When the point defect Rh_Fe in tetragonal FeGa3 (iron trigallide) (space group P42/mnm) (1 in 8) is calculated with DFT-r2SCAN (remark: doubtful), the total magnetic moment per cell is 1 μ_B and the largest local spin magnetic moment μ_spin is 0.956 μ_B. When the neutral point defect O_i in tetragonal Pt14FeTa (space group P4/mmm) (32-atom cell) is calculated with DFT-HSE06, the total magnetic moment per cell is 13.26 μ_B and the largest local spin magnetic moment μ_spin is 3.819 μ_B. We ran DFT-r2SCAN on a neutral Hf-on-Al antisite in HfAuAl (space group F-43m) (48-atom cell) and found that its total magnetic moment per cell is 1 μ_B and its largest local spin magnetic moment μ_spin is 0.399 μ_B. When the point defect Mo_Ir in rhombohedral IrCa4O6 (space group R-3c) (1 in 4) is calculated with DFT-r2SCAN, the total magnetic moment per cell is 1 μ_B and the largest local spin magnetic moment μ_spin is 0.322 μ_B.